Simulation summary

orthorhombic ScGa4N5 in Cmc21, orthorhombic by r2SCAN -> atomic volume 12.0 A^3/atom
Ca4SnAs4 in P-43n by r2SCAN -> atomic volume 27.2 A^3/atom
tetragonal Li4Zn3S5 in I-4m2, tetragonal by r2SCAN -> atomic volume 17.3 A^3/atom
orthorhombic Rb2AgSbTe4 in Fddd, orthorhombic by r²SCAN+rVV10 -> atomic volume 37.1 A^3/atom
orthorhombic TaIr2 in Pnma, orthorhombic by LDA -> atomic volume 14.8 A^3/atom
trigonal Mn4V2O9 in P-3c1, trigonal by r²SCAN+U -> atomic volume 10.7 A^3/atom
trigonal LiZnC in P-3m1, trigonal by r2SCAN -> atomic volume 13.3 A^3/atom
monoclinic Sr3Zn2As2S2 in C2/c, monoclinic by r²SCAN+rVV10 -> atomic volume 24.8 A^3/atom